According to DFT-r2SCAN, the (211) surface of Cd2GeS4 (I-42m) has a surface energy of 0.4 J/m2.

According to DFT-r2SCAN, the cubic Ni6GaSi(111) surface (Fm-3m) has a surface energy of 1.9 J/m2.

At the DFT-r2SCAN level, the rhombohedral Mg2CoZn3(21-31) surface (R-3m) shows a surface energy of 1.3 J/m2.

According to DFT-r2SCAN, the orthorhombic Zn3Sn2O7(100) surface (Cmc21) has a surface energy of 1.2 J/m2.

According to DFT-r2SCAN, the cubic TiMoTc2(311) surface (Fm-3m) has a surface energy of 3.3 J/m2.

At the r2SCAN+rVV10 level, the (110) surface of BeGeAs2 (I-42d) shows a surface energy of 1.1 J/m2.

According to r2SCAN+rVV10, the zinc blende Ge0.5Si0.5(210) surface (F-43m) has a surface energy of 1.5 J/m2.

According to r2SCAN+rVV10, the orthorhombic HfMoGe(112) surface (Pnma) has a surface energy of 2.4 J/m2.